Simulation summary

1. bare W(110) surface, reaction [C8H19O3P]* + Mo(CO)6 → [C8H19O3P]Mo(CO)5* + CO at a full inhibitor layer of octylphosphonic acid (bound by OctPO3H2 → PC8H18O3* + ½ H2; 5.4 per nm²), 1.48 nm² periodic slab, gas held at 10 Pa: transition-state theory on optB88-vdW//r2SCAN+rVV10 (remark: not checked against measurements; from a constrained structure, not a true saddle; the final products' energy is unknown; with estimated vibrations) log10 of the net rate per site in s⁻¹, ignoring competing reactions (150 °C) -78.0, log10 of the net rate per site in s⁻¹, ignoring competing reactions (250 °C) -63.6, log10 of the net rate per site in s⁻¹, ignoring competing reactions (350 °C) -53.8
2. amorphous SiO₂ with 4.1 OH per 100 Å² of surface, reaction O-H* + Ru(tmm)(CO)3 → O-Ru(CO)3(tmm·H)* (Ru(tmm)(CO)3 = tricarbonyl(trimethylenemethane)ruthenium) at a full inhibitor layer of (3-aminopropyl)triethoxysilane (bound by APTES + H* → SiC7H18NO2* + C2H6O; 1.4 per nm²), less one molecule per cell,, 1.45 nm² periodic slab, gas held at 10 Pa: transition-state theory on HSE06-D3(BJ)//r2SCAN+rVV10 (remark: not checked against measurements; from a constrained structure, not a true saddle; one patch of a glass that a learned potential made; the product can fall back, so it assumes a further step that takes 1 s; the slab has a lower form; with estimated vibrations) log10 of the net rate per site in s⁻¹, ignoring competing reactions (150 °C) -10.1, log10 of the net rate per site in s⁻¹, ignoring competing reactions (250 °C) -8.6, log10 of the net rate per site in s⁻¹, ignoring competing reactions (350 °C) -8.8
3. amorphous Al2O3 with 7.2 OH per nm², reaction MoCl5 → MoCl4* + Cl* at a full inhibitor layer of acetic acid (bound by AcOH + OH* → C2H3O2* + H2O; 5.4 per nm²), 1.11 nm² cell, gas at 10 Pa: transition-state theory on optB88-vdW//r2SCAN+rVV10 (remark: not checked against measurements; from a constrained structure, not a true saddle; one patch of a glass that a learned potential made; the final products' energy is unknown; the reference layer relaxed to a lower form; the slab has a lower form; with estimated vibrations) log10 of the net rate per site in s⁻¹, ignoring competing reactions (250 °C) -29.0, log10 of the net rate per site in s⁻¹, ignoring competing reactions (400 °C) -23.1, log10 of the net rate per site in s⁻¹, ignoring competing reactions (550 °C) -19.3
4. a-Si₃N₄ slab terminated by NH₂ (4.3 nm⁻²) and NH (4.3 nm⁻²), reaction Mo(CO)6 → MoC6O6(NH2)* (in which the surface's Si-N bond parts, with what it took from the surface in brackets) at a full inhibitor layer of acetylacetone (enol) (bound by Hacac + NH2* → C5H7O2* + NH3; 3.4 per nm²), 1.16 nm² periodic slab, gas held at 10 Pa: transition-state theory on r2SCAN+rVV10 (remark: not checked against measurements; from a constrained structure, not a true saddle; its edge-sharing tetrahedra may be unusually reactive; one patch of a glass that a learned potential made; the final products' energy is unknown; the slab has a lower form; with estimated vibrations) log10 of the net rate per site in s⁻¹, ignoring competing reactions (150 °C) -47.3, log10 of the net rate per site in s⁻¹, ignoring competing reactions (250 °C) -38.3, log10 of the net rate per site in s⁻¹, ignoring competing reactions (350 °C) -32.2
5. bare Ru(0001), reaction [C5H6O2]H* + Ti(NMe2)4 → [C5H6O2]Ti(NMe2)3* + HNMe2 (Ti(NMe2)4 = tetrakis(dimethylamido)titanium) at a full inhibitor layer of acetylacetone (enol) (bound by Hacac → C5H7O2* + ½ H2; 2.5 per nm²), less one molecule per cell,, 1.57 nm² cell, gas at 10 Pa: transition-state theory on rev-vdW-DF2//r2SCAN+rVV10 (remark: not checked against measurements; with estimated vibrations) log10 of the net rate per site in s⁻¹, ignoring competing reactions (150 °C) 3.4, log10 of the net rate per site in s⁻¹, ignoring competing reactions (250 °C) 1.5, log10 of the net rate per site in s⁻¹, ignoring competing reactions (350 °C) 0.2
6. amorphous HfO₂ with 6.7 OH per 100 Å² of surface, reaction O-H* + Ru(EtCp)2 → O-Ru(EtCp)* + EtCpH (Ru(EtCp)2 = bis(ethylcyclopentadienyl)ruthenium) at a full inhibitor layer of butylphosphonic acid (bound by BuPO3H2 + OH* → PC4H10O3* + H2O; 3.3 per nm²), 1.19 nm² periodic slab, gas held at 10 Pa: transition-state theory on ωB97M-V//r2SCAN+rVV10 (remark: not checked against measurements; one patch of a glass that a learned potential made; with estimated vibrations) log10 of the net rate per site in s⁻¹, ignoring competing reactions (150 °C) -36.8, log10 of the net rate per site in s⁻¹, ignoring competing reactions (250 °C) -30.1, log10 of the net rate per site in s⁻¹, ignoring competing reactions (350 °C) -25.5